{"formula": "MnAlTi₅TaO₁₆", "sg": "Cmm2, orthorhombic", "xc": "r2SCAN+U", "mean atomic volume [A^3/atom]": 10}
{"formula": "double perovskite Sr₂AlTaO₆", "xc": "r2SCAN", "ρ_calc [g/cm3]": 6.74, "E_coh [eV per atom]": 6.59}
{"formula": "BiMgTaO₆", "sg": "P4₂nm, tetragonal", "xc": "HSE06", "computed Eg^dir [eV]": 2.65, "computed electronic band gap Eg with SOC included [eV]": 2.70}
{"formula": "YSc2PbN", "sg": "P4/mmm", "case": "(001) surface", "xc": "r2SCAN", "surface energy [J m-2]": 0.8}
{"formula": "UReB₄", "sg": "Cmmm, orthorhombic", "xc": "r2SCAN", "shear elastic modulus [GPa]": 219, "E-modulus [GPa]": 511}
{"formula": "NiSn(OH)6", "sg": "P21", "xc": "r2SCAN+U", "largest site-resolved magnetic moment [Bohr magnetons]": 1.73, "Js [T]": 0.00, "energy change from FM to the most stable non-FM ordering [meV per magnetic atom]": -1}
{"formula": "Dy3GaO6", "sg": "Cmc21", "case": "F on O's site", "xc": "the study of a defect in HSE06 (with r2SCAN's lattice and size correction)", "remark": "4f levels left out", "HSE06 defect acceptor level above the VBM [eV]": 4.27, "deepest defect transition level measured from the nearer of the VBM and CBM (HSE06) [eV]": 1.12, "impurity donor depth below the bottom of the conduction band with the HSE06 hybrid functional [eV]": 1.12}
{"formula": "Ir₃Pt₇Ge₂", "sg": "P3m1, trigonal", "xc": "r2SCAN+rVV10", "mean atomic volume [A^3/atom]": 15}
{"formula": "CsBeSi₃P₅", "sg": "C2/c, monoclinic", "xc": "r2SCAN", "shear elastic modulus [GPa]": 33, "E-modulus [GPa]": 83}
{"formula": "Sn₃O₂Br₂", "sg": "P2₁/m, monoclinic", "xc": "r2SCAN+rVV10", "bulk modulus K [GPa]": 20}
{"formula": "RaBa(O₂)₂", "sg": "C2/m, monoclinic", "xc": "r2SCAN+rVV10", "ρ_calc [g/cm3]": 6.91, "energy above the lowest-energy combination of other phases [meV atom⁻¹]": 3, "E_coh [eV per atom]": 4.62}
{"formula": "(0001)-oriented CaAuSb surface", "sg": "P6₃/mmc, hexagonal", "xc": "r2SCAN", "WF [eV]": 1.8}
{"formula": "Zr3Re10N20", "sg": "Pnnm", "case": "neutral N vacancy, N-rich", "xc": "r2SCAN", "E_f [eV]": 0.3}
{"formula": "Fe₂OsAlGe₂", "sg": "I4mm, tetragonal", "xc": "r2SCAN", "net spin moment [μ_B/atom]": 0.0}
{"formula": "Ti₂AuC", "sg": "P4/nmm, tetragonal", "xc": "r2SCAN", "net spin moment [μ_B/atom]": 0.0}
{"formula": "FeSi6P4", "sg": "P1", "case": "Mn on Fe's site", "xc": "r2SCAN, against HSE06's band edges", "donor level below the CBM [eV]": 0.60, "acceptor charge transition level referenced to the VBM [eV]": 1.06, "min(ET − EV, EC − ET) for the deepest defect level [eV]": 0.60, "acceptor-related emission peak energy [eV]": 0.61, "classical carrier capture barrier ΔEb [eV]": 0.63}
{"formula": "(102)-oriented BiCuOS surface", "sg": "P4/nmm, tetragonal", "xc": "r2SCAN", "IP [eV]": 4.0}
{"formula": "RbCuGaSb2O8", "sg": "P42/m", "xc": "r2SCAN", "net spin moment [μ_B/atom]": 0.0}
{"formula": "Sn₃Te₄", "sg": "R3̄m, rhombohedral", "xc": "r2SCAN+rVV10", "shear elastic modulus [GPa]": 10, "E-modulus [GPa]": 28}
{"formula": "Nb5Ge3B", "sg": "P63/mcm", "case": "(0001) surface", "xc": "r2SCAN", "WF [eV]": 3.6}
{"formula": "NaTl₂Cd(PO₄)₃", "sg": "C2/c, monoclinic", "xc": "HSE06", "computed band gap Eg [eV]": 3.3}
{"formula": "Zr3O2", "sg": "R-3c", "case": "(10-11) surface", "xc": "r2SCAN", "surface energy [J m-2]": 1.8}
{"formula": "PtTh₂N₂", "sg": "P3̄m1, trigonal", "xc": "HSE06", "computed Eg^dir [eV]": 1.14, "computed electronic band gap Eg with SOC included [eV]": 0.89}
{"formula": "LaMgAl3C2N2", "sg": "C2/m", "case": "(201) surface", "xc": "r2SCAN", "remark": "on (201), C next to La, H to La and N", "r2SCAN activation energy for CH₄ dissociation from the gas phase [eV]": 0.51, "r2SCAN activation energy for dissociation of adsorbed CH₄ [eV]": 0.69, "r2SCAN transition-state energy for CH₄ dissociation [eV]": 0.51}